DFT results

Compound; Space group; Functional; Formation energy [eV per atom]
LiMg26Se26I; F-43m; HSEsol; -1.4